Computed values

formula & symmetry & case & method & remark & E$_{surf}$ [J m⁻²] \\
\hline
HfPd$_8$Al$_2$ & Immm & (010) facet, 10.3 Å thick film & vdW-DF-cx & doubtful: it includes the strain energy of another functional's geometry & 2.24 \\
Pb$_4$SnS$_3$Se$_2$ & Cm & (010) facet, 4.2 Å thick film & SevenNet-0 (machine-learned potential) & - & 0.13 \\
Rh$_2$In$_9$ & P2$_1$/c & (001) facet, 14.5 Å thick film & r2SCAN & - & 0.80 \\
MgCuSb & P6$_3$mc & (10-10) facet, 3.7 Å thick film & PET-OMat-S (machine-learned potential) & - & 0.69 \\